C28H30N4O2S2 [P-1] | r2SCAN+rVV10 | electron effective mass 2.10 mₑ